Hg1 Pb1 S2 Sn4 Te4 in Cm by GGA-PBEsol (remark: without LO-TO splitting) -> top optical phonon 219 cm⁻¹
Mo2 Nb3 W2 in R3̄m by PET-OMAD-S (machine-learned potential) (remark: without LO-TO splitting) -> top optical phonon 237 cm⁻¹
BiGaF6 in R-3, -1% biaxial strain in the (11-20) plane by PBE0+SOC (remark: without LO-TO splitting) -> top optical phonon 602 cm⁻¹
PtCo3 in Pm-3m by PET-OMat-S (machine-learned potential) (remark: without LO-TO splitting) -> top optical phonon 215 cm⁻¹